W(110) (clean surface), HfCl4 adsorbed on a full inhibitor layer of (3-aminopropyl)triethoxysilane (bound by APTES → SiC7H18NO2* + C2H5O*; 1.3 per nm²), less one molecule per cell,, 1.48 nm² supercell
functional: r2SCAN+rVV10
minimum Cl(molecule)–W(surface) distance: 2.52 Å
minimum Hf(molecule)–W(surface) distance: 2.80 Å
h(Hf) of the precursor above the uppermost heavy atom of the unperturbed layer: -2.2 Å
net charge of the adsorbed molecule by Bader charge analysis: -0.80 e